First-principles data

| Compound | Symmetry | Method | Remark | Mixing enthalpy with respect to R3 CuInSn2O6 and R3 CuInGe2O6 [meV atom⁻¹] |
|---|---|---|---|---|
| CuInSnGeO6 | R3 | PBE+U | doubtful: it includes the strain energy of another functional's geometry | 29.46 |